aqueous equilibrium [Hf(OH)4(H2O)2] + H3P2O7⁻ + H⁺ ⇌ [Hf(H2P2O7)(OH)2(H2O)4], ligand, in any protonation state: pyrophosphate; ωB97M-V/C-PCM//B3LYP-D4 with no outer waters and a literature proton hydration energy (remark: not checked against measurements, and ωB97M-V/SMD's mean absolute error on binding constants is 9.3 log units); log Keq at 25 °C: 17.0
the aqueous equilibrium [ReO3(OH)(H2O)] + C2H5NO2 ⇌ [ReO3(C2H4NO2)(H2O)] + H2O, ligand, in any protonation state: glycinate; r²SCAN-D4/SMD//B3LYP-D4 with 12 explicit outer waters (remark: not checked against measurements, and ωB97M-V/SMD's mean absolute error on binding constants is 2.5 log units; a species may have a lower form); log Keq at 25 °C: 1.2
formation of [WO(H3SiO4)(OH)2(H2O)2] and H2O from [WO(OH)3(H2O)2] and H4SiO4 in aqueous solution, ligand, in any protonation state: silicate; r²SCAN-D4/SMD//B3LYP-D4 with 12 explicit outer waters (remark: not checked against measurements, and ωB97M-V/SMD's mean absolute error on binding constants is 2.5 log units); log Keq at 25 °C: 0.3
formation of [Hf(C4H3O5)(OH)3]²⁻ and 3 H2O from [Hf(OH)6]²⁻ and C4H6O5 in aqueous solution, ligand, in any protonation state: L-malate; LC-ωPBE-D3(BJ)/SMD//B3LYP-D4 with no outer waters (remark: not checked against measurements, and ωB97M-V/SMD's mean absolute error on binding constants is 9.3 log units); log Keq at 25 °C: 25.8
ligand substitution in aqueous medium ([Mo(OH)4(H2O)2] + C2H2O4 ⇄ [Mo(C2O4)(OH)2(H2O)2] + 2 H2O), ligand, in any protonation state: oxalate; ωB97M-V/SMD//B3LYP-D4 with no outer waters (remark: not checked against measurements, and ωB97M-V/SMD's mean absolute error on binding constants is 9.3 log units); log Keq at 25 °C: 14.4; standard free energy of reaction (ΔG°_r, 25 °C): -82.3 kJ/mol
ligand substitution in aqueous medium ([Mo(OH)4(H2O)2] + H4SiO4 ⇄ [Mo(H3SiO4)(OH)3(H2O)] + 2 H2O), ligand, in any protonation state: silicate; ωB97M-V/SMD//B3LYP-D4 with no outer waters (remark: not checked against measurements, and ωB97M-V/SMD's mean absolute error on binding constants is 9.3 log units); log Keq at 25 °C: 3.8; standard free energy of reaction (ΔG°_r, 25 °C): -21.6 kJ/mol
formation of [ReO3(C4H5O6)(H2O)] and H2O from [ReO3(OH)(H2O)] and C4H6O6 in aqueous solution, ligand, in any protonation state: L-tartrate; PBE0-D3(BJ)/SMD//B3LYP-D4 with 12 explicit outer waters (remark: not checked against measurements, and ωB97M-V/SMD's mean absolute error on binding constants is 2.5 log units; a species may have a lower form); log Keq at 25 °C: 4.1
[Hf(OH)6]²⁻(aq) + C2H6O2(aq) ⇌ [Hf(C2H5O2)(OH)5]²⁻(aq) + H2O, ligand, in any protonation state: ethylene glycol; PBE0-D3(BJ)/SMD//B3LYP-D4 with no outer waters (remark: not checked against measurements, and ωB97M-V/SMD's mean absolute error on binding constants is 9.3 log units); log Keq at 25 °C: 1.4